Simulation summary

compound & space group & method & result & expt. \\
\hline
CdAu2Se2 & C222, no. 21 & r²SCAN+rVV10 & theoretical density 8.22 g/cc; energy relative to competing phases 136 meV/atom; crystal binding energy relative to isolated atoms 3.06 eV atom⁻¹ & - \\
TiCoH4 & Cmcm, no. 63 & r²SCAN & theoretical density 4.74 g/cc; energy relative to competing phases 124 meV/atom; crystal binding energy relative to isolated atoms 3.27 eV atom⁻¹; density of states at the Fermi level 0.36 per eV per atom & - \\
Sr3Ca2Fe3O12 & P1, no. 1 & r²SCAN+U & theoretical density 4.80 g/cc; energy relative to competing phases 71 meV/atom; density of states at the Fermi level 0.09 per eV per atom & - \\
WCl4 & C2, no. 5 & r²SCAN+U+rVV10 & theoretical density 4.59 g/cc; energy relative to competing phases 41 meV/atom & WCl4 (C2/m): density = 4.62 g/cm³ (288 to 298 K) \\
Na3AlF6 & R3, no. 146 & r²SCAN & theoretical density 2.93 g/cc; energy relative to competing phases 14 meV/atom; crystal binding energy relative to isolated atoms 4.60 eV atom⁻¹ & Na3AlF6 (cryolite, P21/c): density = 2.97 g/cm³ (298 K) \\
BaNi2S3 & Cmcm, no. 63 & r²SCAN & theoretical density 4.76 g/cc; crystal binding energy relative to isolated atoms 4.43 eV atom⁻¹; density of states at the Fermi level 0.614 per eV per atom & - \\
Pd4CuHg2Sn & P4/mmm, no. 123 & r²SCAN & theoretical density 12.73 g/cc; energy relative to competing phases 14 meV/atom; crystal binding energy relative to isolated atoms 3.36 eV atom⁻¹; density of states at the Fermi level 0.33 per eV per atom & - \\
monoclinic AlNbO4 & - & r²SCAN & theoretical density 4.33 g/cc; energy relative to competing phases -27 meV/atom; crystal binding energy relative to isolated atoms 6.66 eV atom⁻¹ & - \\
BiNbO4 & Pnc2, no. 30 & r²SCAN & theoretical density 7.38 g/cc; energy relative to competing phases 37 meV/atom; crystal binding energy relative to isolated atoms 5.61 eV atom⁻¹ & BiNbO4 (phase not stated): density = 7.297 g/cm³ (from XRD lattice parameters) \\
BeI2 & P42/nmc & r²SCAN+U+rVV10 & theoretical density 4.66 g/cc & BeI2 (orthorhombic, Ibam): density = 4.325 g/cm³ (298 K) \\
RbGdTiO4 & P4/nmm, no. 129 & GGA-PBE & theoretical density 5.74 g/cc; energy relative to competing phases 49 meV/atom; crystal binding energy relative to isolated atoms 6.10 eV atom⁻¹ & - \\
Ta2BCl2 & P-3m1, no. 164 & r²SCAN+rVV10 & theoretical density 8.60 g/cc; energy relative to competing phases 53 meV/atom; crystal binding energy relative to isolated atoms 6.32 eV atom⁻¹; density of states at the Fermi level 0.17 per eV per atom & - \\
CaCo3Ni2 & P6/mmm, no. 191 & r²SCAN & theoretical density 6.71 g/cc; energy relative to competing phases 100 meV/atom; crystal binding energy relative to isolated atoms 4.22 eV atom⁻¹; density of states at the Fermi level 0.73 per eV per atom & - \\
GdRh3PdPb & R3m, no. 160 & r²SCAN & theoretical density 11.86 g/cc; energy relative to competing phases 193 meV/atom; crystal binding energy relative to isolated atoms 4.84 eV atom⁻¹; density of states at the Fermi level 0.94 per eV per atom & - \\
ScPtGe & Pnma, no. 62 & r²SCAN & theoretical density 9.97 g/cc; energy relative to competing phases -90 meV/atom; crystal binding energy relative to isolated atoms 5.68 eV atom⁻¹; density of states at the Fermi level 0.37 per eV per atom & - \\
Fe4N3 & P-43m, no. 215 & r²SCAN & theoretical density 5.81 g/cc; energy relative to competing phases 203 meV/atom; crystal binding energy relative to isolated atoms 4.65 eV atom⁻¹; density of states at the Fermi level 0.83 per eV per atom & - \\
BaRuO3 & Cmcm & r²SCAN+rVV10 & theoretical density 7.19 g/cc; energy relative to competing phases 119 meV/atom; crystal binding energy relative to isolated atoms 5.49 eV atom⁻¹ & - \\
HgTa2O6 & Fm-3m, no. 225 & r²SCAN & theoretical density 8.95 g/cc; crystal binding energy relative to isolated atoms 6.08 eV atom⁻¹; density of states at the Fermi level 0.153 per eV per atom & - \\
ordered Sn0.5Si0.5N & Ima2, no. 46 & r²SCAN & theoretical density 5.74 g/cc; crystal binding energy relative to isolated atoms 4.92 eV atom⁻¹ & - \\
CsCdP & P213 & r²SCAN+rVV10 & theoretical density 4.97 g/cc; energy relative to competing phases 71 meV/atom; crystal binding energy relative to isolated atoms 2.31 eV atom⁻¹ & - \\
Pa2ZrO5S2 & P3m1, no. 156 & r²SCAN+rVV10 & theoretical density 6.96 g/cc; energy relative to competing phases 50 meV/atom; crystal binding energy relative to isolated atoms 7.24 eV atom⁻¹ & - \\
Cu2O(SO4) & C2/m, no. 12 & r²SCAN+D4 & theoretical density 4.23 g/cc; energy relative to competing phases 20 meV/atom & density = 4.171 g/cm³ (dolerophanite, 298 K, X-ray diffraction) \\
BaFeGe2O6 & C2/c, no. 15 & r²SCAN+U & theoretical density 5.28 g/cc; energy relative to competing phases 17 meV/atom & - \\
Li3Sc2P3 & R-3m, no. 166 & r²SCAN & theoretical density 2.71 g/cc; energy relative to competing phases 36 meV/atom; crystal binding energy relative to isolated atoms 4.08 eV atom⁻¹; density of states at the Fermi level 0.05 per eV per atom & - \\